crystal	space group	functional	remark	enthalpy of mixing ΔH_mix from the P4/mmm end members SrMo2Si2C and SrMo2Ge2C [meV/atom]
Sr2Mo4Si3GeC2	I4mm	rev-vdW-DF2	doubtful: it includes the strain energy of another functional's geometry	-0.981